{"compound": "Sn3Se4(110)", "space_group": "Pbam", "method": "DFT-r2SCAN", "surface energy [J/m²]": 0.08}
{"compound": "Hg3Cd8FeTe12(111)", "space_group": "P1", "method": "r2SCAN+rVV10", "remark": "may be polar", "surface energy [J/m²]": 0.41}
{"compound": "Nb5Si3 (pentaniobium trisilicide)", "space_group": "I4/mcm", "system": "(321) slab", "method": "DFT-r2SCAN", "surface energy [J/m²]": 2.47}
{"compound": "ZnGa2S4", "space_group": "P-42m", "system": "(101) surface", "method": "r2SCAN+rVV10", "remark": "may be polar", "surface energy [J/m²]": 0.90}
{"compound": "ZnSiAsP(011)", "space_group": "I2_12_12_1", "method": "DFT-r2SCAN", "surface energy [J/m²]": 0.92}
{"compound": "MgSeO4 (magnesium selenate)", "space_group": "Cmcm", "system": "(112) slab", "method": "r2SCAN+U+rVV10", "surface energy [J/m²]": 0.73}
{"compound": "Co2Mn3O8(101)", "space_group": "Pmn2_1", "method": "DFT-r2SCAN", "remark": "may be polar", "surface energy [J/m²]": 1.31}
{"compound": "InSbSe3", "space_group": "Pnma", "system": "(001) surface", "method": "r2SCAN+rVV10", "surface energy [J/m²]": 0.19}
{"compound": "Ba2Al3Si(012)", "space_group": "Pmm2", "method": "DFT-r2SCAN", "surface energy [J/m²]": 0.75}
{"compound": "Cu3Au-type ZrIr3(221)", "method": "DFT-r2SCAN", "surface energy [J/m²]": 2.83}
{"compound": "La3ZnN(100)", "space_group": "Pnma", "method": "DFT-r2SCAN", "surface energy [J/m²]": 0.92}
{"compound": "Al5Ge", "space_group": "Cmmm", "system": "(131) surface", "method": "DFT-r2SCAN", "surface energy [J/m²]": 0.75}